the aqueous cleavage of the Si-P bond of SiH2(OH)-PH2 (a cluster model of phosphorus-doped silicon) by water (helped by H3PO4) (3 further explicit waters, etchant at 1 mol/L, associative path) was studied in PBE0-D3(BJ)/SMD//B3LYP-D4 (remark: this method missed its lab check; the change with temperature is unreliable), where its log10 of the Eyring rate per bond in s⁻¹ (80 °C, 1 mol/L of etchant) equals 0.8 and its log10 of the Eyring rate per bond in s⁻¹ (160 °C, 1 mol/L of etchant) equals 1.5.
Within LC-ωPBE-D3(BJ)/SMD//B3LYP-D4, the aqueous cleavage of the Si-C bond of SiF3-CH2SiH3 (a cluster model of SiC or SiCO) by water (helped by ethylenediamine) (3 further explicit waters, etchant at 1 mol/L, associative path) (remark: this method missed its lab check; the change with temperature is unreliable) is found to have a log10 of the Eyring rate per bond in s⁻¹ (80 °C, 1 mol/L of etchant) of -8.2.
the oxidative attack of aqueous H2O2, together with NH3, on the Si–Ge bond of the SiGe model cluster Si(GeH3)2(OH)-GeH3 (3 further explicit waters, etchant at 1 mol/L, its parts already together, multistep oxidation) was studied in r²SCAN-D4/SMD//B3LYP-D4 (remark: this method missed its lab check; the change with temperature is unreliable; ωB97M-V's barriers for Ge and SiGe are far above those from measured etch rates), where its log10 of the Eyring rate per bond in s⁻¹ (80 °C, 1 mol/L of preassociated etchant) equals 2.0.
hydrolytic Si–O cleavage facilitated by aqueous F⁻ in a Si(OSiH3)2F-OSiH3 cluster representing SiO2 (3 further explicit waters, etchant at 1 mol/L, associative path) was studied in ωB97M-V/C-PCM//B3LYP-D4 (remark: this method missed its lab check; the change with temperature is unreliable), where its log10 of the Eyring rate per bond in s⁻¹ (80 °C, 1 mol/L of etchant) equals 3.5.